Calculated properties

AgCu2I4 in I-4, neutral Ag-on-Cu antisite (site 1 of 2), 35-atom cell, from the pure elements; r2SCAN+SOC (remark: doubtful: it includes the strain energy of another functional's geometry); defect formation enthalpy ΔHf: 0.0 eV
Al3GaPSb3 in Pm; PET-OMat-S (machine-learned potential); compression modulus: 52 GPa
Ca2LaAl9 in C2/m, point defect V_Ca^×, 36-site supercell, all Δμ = 0 relative to the elemental phases; GAM (remark: doubtful: it includes the strain energy of another functional's geometry); defect formation enthalpy ΔHf: 3.1 eV
CeAgAs2 in P4/nmm; r²SCAN (remark: doubtful: it includes the strain energy of another functional's geometry); ΔHf: -0.9 eV atom⁻¹
YScAs in P4/nmm, (1 0 1) surface, d_slab = 3.6 Å; HSE; calculated energy gap: 0.0 eV
Hf2ZrNbS8 in P3m1, point defect N_S (site 1 of 8), substitution level 1/24; r2SCAN+D3(BJ); density of states within about 0.4 eV of the Fermi energy: 0.297 states/eV per atom
Ba2SnGe in Amm2; MACE-MPA-0 (machine-learned potential); shear modulus (VRH average): 15.81 GPa; modulus of elasticity (Hill average): 40.85 GPa; Poisson's ratio (Voigt–Reuss–Hill average): 0.292; aggregate compressional wave velocity VP: 3.196 km s⁻¹; transverse acoustic velocity vT in polycrystalline form: 1.732 km s⁻¹; Debye temperature from elastic constants: 173.1 K
TiAu2 in I4/mmm, (1 0 1) surface, d_slab = 6.3 Å; GGA-PBEsol; magnetic moment per atom: 0.2 Bohr magnetons per atom
AlB3PSb2As in Pm; GGA-PBEsol; density of states within about 0.4 eV of the Fermi energy: 0.092 states/eV per atom
LaRuPdSi2 in I-4m2; HSE; calculated energy gap: 0.0 eV
Pd5Ni in R32; r2SCAN+rVV10; density of states within about 0.2 eV of the Fermi energy: 1.194 states/eV per atom; DOS spin polarization near EF: -66.82 %; max. atomic spin moment ms: 1.195 μ_B
Ca4MgTe5 in R-3m, neutral Ca vacancy (site 2 of 2), 30-atom cell, from the pure elements; GGA-PBEsol; defect formation enthalpy ΔHf: 5.2 eV